Calculated properties

Within PBEsol, Pb3Se2Te3Zn2 (Imm2) is found to have a volume per atom of 34 A^3/atom.
Within HSEsol, Al4PdPt5Sr2 (Cmmm) is found to have a volume per atom of 18 A^3/atom.